Calculated properties

compound	symmetry	case	method	remark	result
monoclinic dithallium carbonate	C2/m	-	r2SCAN+rVV10	-	exfoliation energy 21.7 meV/Å²; exfoliation energy 72 meV/atom; layer ionisation energy 5.61 eV
monoclinic FeSbSe	P2₁/c	P incorporated on the Se sublattice (PSe)	r2SCAN with HSE06 band edges	-	transition level above valence band (0/-1) 0.74 eV; transition level below conduction band (0/-1) 0.42 eV
Rb2WO4	C2/m	(20-1) surface, ending in Rb over O, from the bulk band edges	r2SCAN	-	ionization potential 5.00 eV
Cu2TiSe3	C2/m	Fe on Cu's site, site 4i at 0.04 0 0.16	r2SCAN with HSE06 band edges	-	transition level above valence band (+1/0) 0.23 eV; transition level below conduction band (+1/0) 0.60 eV; transition level above valence band (0/-1) 0.77 eV; transition level below conduction band (0/-1) 0.07 eV
orthorhombic silver indium disulfide	Pna2₁	vacant In site (VIn)	HSE06	further charges may be stable	transition level above valence band (+3/+1) 0.37 eV; transition level below conduction band (+3/+1) 1.23 eV; transition level above valence band (+1/-1) 0.70 eV; transition level below conduction band (+1/-1) 0.90 eV; transition level above valence band (-1/-3) 1.59 eV; transition level below conduction band (-1/-3) 0.01 eV
monoclinic BaGa₂Si₂O₈	C2/c	K incorporated on the Ba sublattice (KBa)	r2SCAN with HSE06 band edges	further charges may be stable	emission width at 300 K (electron capture at charge 0) 0.84 eV
tetragonal HfV₂Ga₄ intermetallic	I4/mmm	(1 0 1)-oriented surface, terminated by 2 Ga, with V beneath	r2SCAN	-	tensile surface stress averaged over directions 2.2 N/m
tetragonal AgGa₂AsSe₂	I4̄m2	antisite As on the Se sublattice (AsSe), defect formation energy minimized over growth conditions	r2SCAN+rVV10 with HSE06 band edges	further charges may be stable	formation energy with Fermi level at valence band top (charge 0) 0.45 eV; formation energy with Fermi level at valence band top (charge -1) 1.29 eV